With DFT (LDA), we obtain for rhombohedral potassium indium oxide KInO₂ [R-3m, rhombohedral] (remark: doubtful: the cell is unstable against strain in DFT) an elastic constant C11 of 148.3 GPa, an elastic constant C12 of 52.09 GPa, an elastic constant C13 of 34.96 GPa, an elastic constant C33 of 269.5 GPa and an elastic constant C44 of -45.68 GPa.

Calculations on Co2InGe [Fm-3m] with PET-OMat-S (machine-learned potential) yield an elastic constant C11 of 198.5 GPa, an elastic constant C12 of 103.8 GPa and an elastic constant C44 of -6.32 GPa.

With MACE-MPA-0 (machine-learned potential), we obtain for tetragonal Hf-Ta-Ti compound Hf₃TaTi₄ [P4/mmm, tetragonal] an elastic constant C11 of 94.98 GPa, an elastic constant C12 of 107.2 GPa, an elastic constant C13 of 87.77 GPa, an elastic constant C33 of 109.8 GPa and an elastic constant C44 of 49.43 GPa.

Calculations on cubic CoP₂ (cobalt diphosphide) [Pa-3, cubic] with PET-OMat-S (machine-learned potential) (remark: doubtful: the cell is unstable against strain in DFT) yield an elastic constant C11 of 170.2 GPa, an elastic constant C12 of 157.8 GPa and an elastic constant C44 of -3.72 GPa.

With DFT-HSE06, we obtain for Fe3Si [Fm-3m] (remark: doubtful: the run may have ended in a false, metastable or unconverged electronic or spin state) an elastic constant C11 of -116.1 GPa, an elastic constant C12 of 346.2 GPa and an elastic constant C44 of -188.4 GPa. As measured, it has a C11 of 232 GPa (single crystal, 293 K, ultrasonic), a C12 of 156 GPa (single crystal, 293 K, ultrasonic) and a C44 of 135.55 GPa (DO3).

Calculations on tetragonal strontium gold arsenide SrAu₄As₄ [I4/m, tetragonal] with PET-MAD-S 1.6 (machine-learned potential) yield an elastic constant C11 of 103.7 GPa, an elastic constant C12 of 45.92 GPa, an elastic constant C13 of 44.90 GPa, an elastic constant C33 of 136.7 GPa and an elastic constant C44 of 13.00 GPa.

Calculations on hexagonal iron nickel silicide FeNiSi [P6₃/mmc, hexagonal] with DFT-HSE06 (remark: doubtful) yield an elastic constant C11 of -111.1 GPa, an elastic constant C12 of 534.7 GPa, an elastic constant C13 of 87.07 GPa, an elastic constant C33 of 338.0 GPa and an elastic constant C44 of -18.57 GPa.

With MACE-MPA-0 (machine-learned potential), we obtain for Lu2PN2 [I4/mmm] (remark: doubtful: the cell is unstable against strain in DFT) an elastic constant C11 of 129.2 GPa, an elastic constant C12 of 54.97 GPa, an elastic constant C13 of 9.20 GPa, an elastic constant C33 of 187.1 GPa and an elastic constant C44 of 2.30 GPa.

Calculations on RbIBr2 [R-3m] with PET-OMat-S (machine-learned potential) yield an elastic constant C11 of 5.41 GPa, an elastic constant C12 of 5.03 GPa, an elastic constant C13 of 6.48 GPa, an elastic constant C33 of 13.53 GPa and an elastic constant C44 of -0.92 GPa.

Calculations on rhombohedral scandium tungsten nitride ScWN₃ [R3c, rhombohedral] (at the lattice parameters of YWN₃) with DFT-PBEsol yield an elastic constant C11 of 296.1 GPa, an elastic constant C12 of 135.3 GPa, an elastic constant C13 of 81.12 GPa, an elastic constant C33 of 190.6 GPa and an elastic constant C44 of -30.06 GPa.

Calculations on cubic rubidium chromium telluride Rb₃CrTe₄ [I-43m, cubic] with SevenNet-l3i5 (machine-learned potential) yield an elastic constant C11 of 11.37 GPa, an elastic constant C12 of 8.13 GPa and an elastic constant C44 of -3.62 GPa.

Calculations on rhombohedral Ta-Pd compound Ta₇Pd₆ [R-3m, rhombohedral] (at the lattice parameters of Ta₇Ni₆) with EAM (force field) yield an elastic constant C11 of 495.2 GPa, an elastic constant C12 of 342.2 GPa, an elastic constant C13 of 329.5 GPa, an elastic constant C33 of 587.8 GPa and an elastic constant C44 of -1.57 GPa.

Calculations on rhombohedral MnCl₃ (manganic chloride) [R-3, rhombohedral] with rev-vdW-DF2 (remark: doubtful: the cell is unstable against strain in DFT) yield an elastic constant C11 of -382.3 GPa, an elastic constant C12 of 447.6 GPa, an elastic constant C13 of 4.97 GPa, an elastic constant C33 of 28.73 GPa and an elastic constant C44 of -60.19 GPa.

With DFT-r2SCAN, we obtain for rhombohedral RbBr₃ (rubidium tribromide) [R-3m, rhombohedral] (at the lattice parameters of KBr₃) an elastic constant C11 of 10.70 GPa, an elastic constant C12 of 13.74 GPa, an elastic constant C13 of 15.08 GPa, an elastic constant C33 of 24.83 GPa and an elastic constant C44 of -2.29 GPa.

Calculations on tetragonal potassium sodium vanadium selenide KNa₂VSe₄ [I-42m, tetragonal] with PET-OMat-S+D3(BJ) (machine-learned potential) yield an elastic constant C11 of 44.89 GPa, an elastic constant C12 of 19.08 GPa, an elastic constant C13 of 12.98 GPa, an elastic constant C33 of 24.71 GPa and an elastic constant C44 of 1.99 GPa.

With PET-OMat-S (machine-learned potential), we obtain for cubic barium strontium rhodium selenide Ba₂SrRhSe₆ [Fm-3m, cubic] an elastic constant C11 of 84.23 GPa, an elastic constant C12 of 25.76 GPa and an elastic constant C44 of -7.49 GPa.